When SiF4 adsorbed on hydroxylated monoclinic ZrO2(-111), with 4.5 bridging OH per nm² (coverage 0.75 per nm², intact) is calculated with r2SCAN+rVV10 (remark: a bond of the surface opens), the shortest bond from adsorbate F to surface Zr is 2.20 angstrom, the shortest bond from adsorbate Si to surface O is 1.78 angstrom, the minimum H-bond length, surface O-H···F (H···acceptor distance) is 1.67 angstrom and the largest change in Si-F bond length on adsorption is 0.211 angstrom. When a free-standing (110) nanofilm (thickness 0.61 nm) of Al1 Ni1 in Pm-3m (3-atomic-layer slab, ordered Cl adsorption on the top side at a coverage of 8.6 × 10¹⁴ atoms/cm²) is calculated with RPBE on rescaled r2SCAN geometries (remark: not checked against measurements; the adsorbed atoms are so close that they probably repel and overlap), the chlorine adsorption energy ΔE_ads per adatom (referenced to ½ Cl2, negative if favorable, without zero-point correction) is -1.38 eV. When the aqueous cleavage of the Si-N bond of SiF3-NHSi(OH)3 (a cluster model of silicon nitride) by HF2⁻ (3 further explicit waters, etchant at 1 mol/L, associative path) is calculated with LC-ωPBE-D3(BJ)/SMD//B3LYP-D4 (remark: this method missed its lab check; ωB97M-V's Si-N barriers are far below those from measured etch rates), the largest free energy barrier at 25 °C measured from the reactants or any preceding minimum is 28.1 kJ/mol and the log10 of the pseudo-first-order Eyring rate constant per bond in s⁻¹ at 25 °C and 1 mol/L etchant is 7.9. When W_ad on bcc-W(211) (unreconstructed surface, larger 165-site supercell) is calculated with DFT-PBEsol (remark: the same calculation in r2SCAN missed its lab check), the hopping barrier along [-111] is 0.86 eV and the migration energy perpendicular to [-111] is 1.85 eV. We ran one-shot HSE06 on r2SCAN+rVV10 orbitals and geometries on a slab model of the monoclinic Hf0.5Zr0.5O2 (100) surface (P21/c, free-standing, 6 cation layers) (layer-by-layer Hf/Zr alternation, 1 O per surface exchanged for Cl (2 Cl per O) in a 27 Å² cell) (remark: not checked against measurements; the k-mesh can miss a band edge) and found that its ionisation energy I (mean of top and bottom faces) is 8.70 eV, its electron affinity referenced to the mean vacuum level of the two surfaces is 4.22 eV and its calculated bandgap (counting any surface states) is 4.47 eV. We ran transition-state theory on HSE06-D3(BJ)//r2SCAN+rVV10 on the reaction [C2H5O]* + Mo(NtBu)2(NMe2)2 → NMe2* + [C2H5O]Mo(NtBu)2(NMe2) (Mo(NtBu)2(NMe2)2 = bis(tert-butylimido)bis(dimethylamido)molybdenum) at a full inhibitor layer of ethanol (bound by EtOH + OH* → C2H5O* + H2O; 5.4 per nm²) on amorphous Al2O3 with 7.2 OH per 100 Å² of surface (in-plane cell area 1.11 nm², pressure of the gas 10 Pa) (remark: not checked against measurements; from a constrained structure, not a true saddle; in the adsorbed product the ligand only bridges to the surface; one patch of a glass that a learned potential made; the constraint may raise the top; the products lie above the transition state; the slab has a lower form; with estimated vibrations) and found that its lg(k_rev/s⁻¹), T = 250 °C is 9.0. We ran optB88-vdW//rev-vdW-DF2 on the reaction Al(C2H5)(Cp)* → Al(Cp)* + C2H5* on Al-terminated θ-CuAl2(001) (remark: this method puts whole depositions too far uphill; a bond is so stretched that an adsorbate may be little more than its pieces) and found that its ΔE of reaction with adsorbates at infinite separation is 0.03 eV. When rock-salt MgO with 1 Be for Mg in 16 formula units ((001) film clamped to the lattice of TiN, space group Cm) is calculated with r2SCAN+rVV10 (remark: not checked against measurements), the Be effective coordination number is 3, the largest beryllium shift from the ideal position is 0.63 angstrom and the largest oxygen shift from the ideal position is 0.15 angstrom. When C at the Σ7 (0001) twist grain boundary in hcp Ru (0.75 solute atoms per nm²) is calculated with DFT (r2SCAN) (remark: this method missed its lab check), the solute segregation energy from its most stable site in bulk Ru to the most favourable segregation site (negative for exothermic segregation) is -1.36 eV. When a substitutional In impurity at the Ge site in zinc-blende Ge0.5Si0.5 (ordered cell, defect charge -1) is calculated with hybrid DFT (HSE06), the In–Si distance to the 4 nearest Si neighbors is 2.51 angstrom and the harmonic indium–silicon stretch constant for the 4 closest silicon atoms is 7.8 eV/Å². We ran DFT (r2SCAN) on In-doped wurtzite AlN with In on 33.3% of cation sites ((0001) growth plane, +3% biaxial strain, disorder represented by a single quasi-random Al32In16N48 supercell) (remark: not checked against measurements) and found that its longitudinal acoustic velocity along c (open circuit) is 7.95 km s⁻¹. When TiBr4 on unpassivated TiN(100) (non-dissociative adsorption, θ = 0.86 nm⁻²) is calculated with vdW-DF2, the shortest bond from adsorbate Ti to surface N is 1.99 angstrom. When cubic zinc-blende GaN with 8.33% of the cations substituted by Mg and 4.17% by Nb (unstressed, disorder represented by a single Ga42Mg4Nb2N48 quasirandom cell) is calculated with r2SCAN+rVV10, the volume per cation site is 23.12 Å3. We ran RPBE on r2SCAN+rVV10 geometries on single K atom on freestanding pristine monolayer MoS2 in the 1H phase (remark: the same calculation in r2SCAN+rVV10 missed its lab check) and found that its binding strength at the deepest site, measured from the isolated atom (positive if bound) is 1.22 eV and its E_TS (through-sheet penetration, free atom = 0) is 9.69 eV. We ran PBE0-D3(BJ) on the gas-phase reaction Ga(acnac) → Ga + acnac (acnac: 4-methylamino-3-penten-2-onato) and found that its reactant Ga-N distance to the leaving group is 2.095 angstrom, its reactant Ga-O distance to the leaving group is 1.982 angstrom, its total Wiberg-Mayer bond order to the leaving ligand is 1.15, its Bader fragment charge of the leaving ligand before dissociation is -0.67 e and its vertical electronic dissociation energy (unrelaxed fragments) is 458 kJ/mol. We ran PBEsol on HSE06 geometries on a pair made of an interstitial H atom and a substitutional B impurity at the Si site in sinoite (Si2N2O) (charge -1, spin 1/2, about C1 symmetry, nucleus: O with 1 B at 1.48 Å and 1 Si at 1.60 Å, 2.29 Å from the atom with the most spin) (remark: this charge is never the stable one) and found that its a_iso(¹⁷O) is -20.4 MHz, its A_dip(¹⁷O) (A∥ = A_iso + 2A_dip) is -7.80 MHz, its e²qQ/h for ¹⁷O is -6.19 MHz and its net unpaired spin inside the atomic Voronoi polyhedron is 0.044 electrons.